We ran DFT-r2SCAN on Mn4Co3 intermetallic (space group R-3) and found that its unit-cell parameter a is 10.76 Å and its c lattice constant is 5.007 Å. We ran r2SCAN+SOC on PtAg3Zn4 intermetallic (space group P4/mmm) and found that its calculated energy gap is 0.00 eV. We ran DFT-PBEsol on a neutral missing C atom (site 4 of 8) in TiSi7C8 (space group Cm) (32-atom cell, from the pure elements) and found that its defect formation energy is 3.65 eV. We ran r2SCAN+SOC on the (11-20) surface of Au2AgInSb (gold silver indium antimonide) (space group P3m1) (8.6 Å film) (remark: doubtful: it includes the strain energy of another functional's geometry) and found that its E_surf is 0.56 J/m2. We ran DFT (LDA) on a substitutional Ge impurity at the P site (site 1 of 2) in NaP2SbS6 (space group P2_1) (1 in 8) and found that its M_tot per cell is 0.991 μB and its largest atomic spin magnetic moment is 0.210 μB. When a two-dimensional crystal of PtNb2S4Se2 (space group C2/m) (1 layer) is calculated with r2SCAN+D3(BJ), the mean nearest-neighbor separation is 2.425 Å, the out-of-plane distance between the outermost atoms is 3.534 Å, the unit-cell parameter a is 3.318 Å and the length of lattice vector b is 18.36 Å. When a substitutional H impurity at the O site (2-fold site) in ordered Ba1.5Ca0.5GeO4 (space group P-3m1) (1 in 16) is calculated with DFT-HSE06, the calculated largest gap near E_F is 3.927 eV, the calculated E_LUMO − E_HOMO is 1.566 eV, the M_tot per cell is 1 μB and the largest atomic spin magnetic moment is 0.245 μB. We ran DFT-HSE06 on Al substituting for In (site 1 of 2) in InGaAs2 (space group Pmm2) (1 in 6) and found that its substitution energy E_sub is -0.58 eV. We ran DFT-PBEsol on TiNi5Cu2 intermetallic (space group I4/mmm) and found that its density of states within about 0.2 eV of the Fermi energy is 0.701 states/eV per atom, its modulus of rigidity (Hill average) is 85.57 GPa, its Young's modulus E in the Hill approximation is 225.5 GPa, its elastic modulus C11 is 284.3 GPa, its elastic modulus C12 is 152.0 GPa and its elastic modulus C13 is 181.4 GPa. We ran MEAM (force field) on the (11-20) surface of FeCo2Ni2 (space group R3m) (7.4 Å film) and found that its E_surf is 2.09 J/m2. We ran DFT-r2SCAN on the (110) surface of Nb5Mo3 intermetallic (space group P4/mmm) (6.8 Å film) (remark: doubtful) and found that its density of states within about 0.2 eV of the Fermi energy is 0.959 states/eV per atom. When Nb4Rh intermetallic (space group R-3m) is calculated with DFT-PBEsol, the elastic modulus C33 is 305.1 GPa, the elastic modulus C44 is 81.83 GPa, the ν (Hill average) is 0.341, the aggregate compressional wave velocity V_P is 5.675 km/s, the transverse elastic wave velocity in the polycrystal is 2.787 km/s and the Debye temperature (elastic) is 365.0 K. We ran LAK on K2LaRuO6 (potassium lanthanum ruthenium oxide) (space group Fm-3m) and found that its density of states within about 0.4 eV of the Fermi energy is 0.498 states/eV per atom. When the (10-10) surface of BaTlSb (barium thallium antimonide) (space group P6_3mc) (12.6 Å film) is calculated with DFT-PBEsol, the E_surf is 0.68 J/m2. We ran DFT-PBEsol on a substitutional Ti impurity at the Ca site in orthorhombic calcium zirconate (1 in 8) and found that its M_tot per cell is 1.949 μB and its largest atomic spin magnetic moment is 1.150 μB. When Pb4TeSO10 (space group Cm) is calculated with AM05, the average electron effective mass is 0.54 mₑ. When CaCr2B6 (space group Immm) is calculated with r2SCAN+rVV10, the enthalpy of formation is -0.44 eV atom⁻¹. When the (11-20) surface of Co4ZnGa3 intermetallic (space group R-3m) (4.0 Å film) is calculated with DFT-PBEsol, the E_surf is 1.95 J/m2. We ran HISS on the (001) surface of scandium chromite (space group Pnma) (5.0 Å film) (remark: not the ground state) and found that its electron affinity is 2.83 eV. We ran DFT-PBEsol on a substitutional In impurity at the Zn site in AgZn2MnS4 (silver zinc manganese sulfide) (space group I-42m) (1 in 8) and found that its substitution energy E_sub is 0.04 eV. We ran DFT-HSE06 on the (001) surface of Rh2Cu5 intermetallic (space group C2/c) (10.0 Å film) and found that its calculated energy gap is 0.00 eV. When a (001) surface slab of Ag2Cu3Al intermetallic (about 13 Å thick (on the ordered crystal's own axes), with Co for the outermost Ag) is calculated with DFT-HSE06 (remark: doubtful), the work function Φ is 4.53 eV. When a substitutional Ni impurity at the Pt site in RhPtCu2 intermetallic (space group P4/mmm) (1 in 8) is calculated with DFT-PBEsol, the density of states within about 0.4 eV of the Fermi energy is 1.375 states/eV per atom, the degree of spin polarisation around E_F is -5.31 %, the M_tot per cell is 2.015 μB and the largest atomic spin magnetic moment is 0.339 μB. We ran rVV10 on a substitutional I impurity at the S site (site 1 of 4) in 6R-tantalum disulfide (space group R3m) (6.25% I) (remark: doubtful: the cells may differ in a second way, such as a distortion that only some of them made, so their differences needn't come from the stated change) and found that its density of states within about 0.4 eV of the Fermi energy is 0.589 states/eV per atom.